DFT results

At the HSE06 on r²SCAN+rVV10 geometries level, a free-standing (101) film of 8 cation layers cut from polar orthorhombic (Pca21) Hf0.5Zr0.5O2 (polar axis c, Hf and Zr in alternate planes, with 1 × (Cl⁻ added on the positive face and H⁺ added on the negative face) per 37 Å² cell) (remark: not checked against measurements; the bare film is only metastable) shows a ΔE per surface charge pair added by HCl uptake, vs. the bare slab (negative if favorable) of -3.277 eV.
At the one-shot HSE06 on r²SCAN+rVV10 orbitals and geometries level, a free-standing (001) film of 6 cation layers cut from polar orthorhombic (Pca21) ZrO2 (polar axis c, at -1.5% biaxial strain, with 1 × (OH⁻ added on the positive face and H⁺ added on the negative face) per 26 Å² cell) (remark: not checked against measurements; rough, as the bare film leaves this phase) shows a ΔE per surface charge pair added by H2O uptake, vs. the bare slab (negative if favorable) of -0.115 eV.
According to PBEsol on r²SCAN+rVV10 geometries, a freestanding (100)-oriented HfO2 thin film 6 cation layers thick, cut from the ferroelectric orthorhombic Pca2_1 phase (polar axis [001], H2O-covered surfaces (3 H2O/25 Å² each)) (remark: the same calculation in r2SCAN+rVV10 missed its lab check; the bare film is only metastable) has an adsorption energy per H2O relative to the bare film (negative if favorable) of -1.168 eV.